Computed values

O3 Rh1 Sc1 [Ibca, No. 73]; r²SCAN; ΔHf -2.29 eV atom⁻¹